LDA on r2SCAN+rVV10 geometries run on a free-standing (010) film of 6 cation layers cut from monoclinic (P21/c) HfO2, in-plane lattice relaxed, with areas as cut, bare (remark: not checked against measurements) finished: surface energy (mean of both faces) = 1.64 J m⁻², ΔE vs. bulk monoclinic (P21/c) = 450.3 meV per cation, absolute electrostatic potential energy difference between the vacuum regions on either side of the slab = 0.00 eV
r2SCAN on r2SCAN+rVV10 geometries run on isolated slab with 6 metal-atom layers built from bulk antipolar Pbca ZrO₂ in the (001) orientation, indexed on a 10.1 × 5.3 × 5.1 Å cell, in-plane lattice relaxed, with areas as cut, bare (remark: not checked against measurements) finished: surface energy (mean of both faces) = 1.78 J m⁻², ΔE vs. bulk monoclinic (P21/c) = 531.2 meV per cation, parent-crystal ΔE vs. bulk monoclinic (P21/c) = 39.8 meV per cation, absolute electrostatic potential energy difference between the vacuum regions on either side of the slab = 0.00 eV
r2SCAN on r2SCAN+rVV10 geometries run on polar o-phase (Pca21) Hf₀.₅Zr₀.₅O₂ (011) film with 4 layers of metal ions and vacuum on both sides, polar axis c, Hf and Zr in alternate planes, with 3 H2O taken up on each face and 1 × (H⁺ taken off on the positive face and H⁺ added on the negative face) per 37 Å² cell (remark: not checked against measurements) finished: surface energy (mean of both faces, relative to the crystal and free H2O at 0 K) = -0.14 J m⁻², relative energy ΔE taking the bulk m-phase (P21/c) and isolated H₂O at 0 K as zero = -28.2 meV per cation, parent-crystal ΔE vs. bulk monoclinic (P21/c) = 54.6 meV per cation, energy change per cell on H₂O uptake, relative to the bare film (negative if favourable) = -8.983 eV
HSE06 on r2SCAN+rVV10 geometries run on free-standing TiO₂(100) (α-PbO₂-type parent phase, Pbcn, No. 60, thickness of 4 cation layers), indexed on a 4.5 × 5.5 × 4.9 Å cell, bare (remark: not checked against measurements) finished: surface energy (mean of both faces) = 1.28 J m⁻², absolute electrostatic potential energy difference between the vacuum regions on either side of the slab = 0.00 eV